DFT results

P at the Σ9 (114)[1-10] symmetric tilt grain boundary in fcc Ir, substituting for Ir, 0.8 solute atoms per nm²
functional: LAK + Landauer transport
remark: the same calculation in r2SCAN missed its lab check on pure metals' clean boundaries; a lower structure may exist; may not be converged
segregation-induced change in GB specific resistance: 0.021 fΩ m²
resistance–area product (RA): 0.591 fΩ m²
average electron reflection coefficient: 54.3 %
Landauer conductance divided by cross-sectional area: 0.9193 ×10¹⁵ S/m²

Zn-decorated Σ9 (114)[1-10] symmetric tilt grain boundary in bcc W, substitutional at W site, 2.35 solute atoms/nm²
functional: LAK + Landauer transport
remark: the same calculation in r2SCAN missed its lab check on pure metals' clean boundaries; may not be converged
segregation-induced change in GB specific resistance: -0.020 fΩ m²
resistance–area product (RA): 1.52 fΩ m²
average electron reflection coefficient: 53.8 %
Landauer conductance divided by cross-sectional area: 0.3537 ×10¹⁵ S/m²

F at the Σ9 symmetric tilt GB in fcc Cu with boundary plane (114) and tilt axis [1-10], substitutional at Cu site, 3.69 solute atoms/nm²
functional: PBEsol + Landauer transport
remark: the same calculation in r2SCAN missed its lab check on pure metals' clean boundaries; a lower structure may exist; the solute changed the boundary's structure; may not be converged
segregation-induced change in GB specific resistance: 0.271 fΩ m²
resistance–area product (RA): 0.389 fΩ m²
average electron reflection coefficient: 30.6 %
Landauer conductance divided by cross-sectional area: 0.7876 ×10¹⁵ S/m²

Ti at the Σ3 (111)[1-10] symmetric tilt grain boundary (coherent twin) in fcc Al, substituting for Al, 2.89 solute atoms per nm²
functional: PBEsol + Landauer transport
remark: the same calculation in r2SCAN missed its lab check on pure metals' clean boundaries; the solute hardly binds there; the solute's site lies off the boundary plane; may not be converged
segregation-induced change in GB specific resistance: 0.319 fΩ m²
resistance–area product (RA): 0.450 fΩ m²
average electron reflection coefficient: 39.9 %
Landauer conductance divided by cross-sectional area: 0.8849 ×10¹⁵ S/m²

Ta substituting for Al at the Σ5 (310)[001] symmetric tilt grain boundary in θ-CuAl2, solute coverage 2.2 atoms/nm²
functional: LAK + Landauer transport
remark: the same calculation in r2SCAN missed its lab check on pure metals' clean boundaries; may include another fault beside the boundary; may not be converged
segregation-induced change in GB specific resistance: 0.362 fΩ m²
resistance–area product (RA): 0.886 fΩ m²
average electron reflection coefficient: 44.6 %
Landauer conductance divided by cross-sectional area: 0.5032 ×10¹⁵ S/m²

Σ7(321)[-111] symmetric tilt GB of CsCl-type NiAl with Ru replacing Ni, solute coverage 1.09 atoms/nm²
functional: LAK + Landauer transport
remark: the same calculation in r2SCAN missed its lab check on pure metals' clean boundaries; may not be converged
segregation-induced change in GB specific resistance: 0.104 fΩ m²
resistance–area product (RA): 0.895 fΩ m²
average electron reflection coefficient: 48.3 %
Landauer conductance divided by cross-sectional area: 0.5394 ×10¹⁵ S/m²

Mn at the Σ7(321)[-111] symmetric tilt GB in bcc Mo, substitutional at Mo site, 5.38 solute atoms/nm²
functional: LDA + Landauer transport
remark: the same calculation in r2SCAN missed its lab check on pure metals' clean boundaries; the solute changed the boundary's structure; the functionals differ widely on the added resistance; what a magnetic solute adds depends strongly on the functional; the functionals differ on the solute's moment; may not be converged
segregation-induced change in GB specific resistance: 0.067 fΩ m²
resistance–area product (RA): 0.795 fΩ m²
average electron reflection coefficient: 49.8 %
Landauer conductance divided by cross-sectional area: 0.6265 ×10¹⁵ S/m²